Computed values

AuSn2Sb in R-3m was studied in LDA (VWN), where its N(E) within ~0.2 eV of E$_F$ equals 0.444 states/eV per atom and its average v$_F$ equals 9.511 10⁵ m/s.
Within r2SCAN meta-GGA, a (100) film of YFe$_4$Ge$_2$ (around 7 angstroms thick, outermost germanium swapped out for lead) is found to have a N(E) within ~0.2 eV of E$_F$ of 0.817 states/eV per atom, a DOS spin polarization near E$_F$ of -23.82 % and a maximum atom-resolved spin moment of 2.685 μ_B.
Within HSE06 hybrid DFT, Sc$_2$Au$_2$Zn$_3$ in C2/m, no. 12 is found to have a N(E) within ~0.2 eV of E$_F$ of 0.396 states/eV per atom.
Within SOGGA, Hf5Te4 in I4/m is found to have a N(E) within ~0.2 eV of E$_F$ of 0.579 states/eV per atom.